DFT results

Co2CuO4 in Cm, monoclinic | r2SCAN+U | mean Bader charge on copper atoms 1.30 e | mean Bader charge on cobalt atoms 1.49 e | mean Bader charge on oxygen atoms -1.07 e
LaMgAg2 in R-3m | r²SCAN | mean Bader charge on lanthanum atoms 1.42 e | mean Bader charge on magnesium atoms 1.36 e | mean Bader charge on silver atoms -1.39 e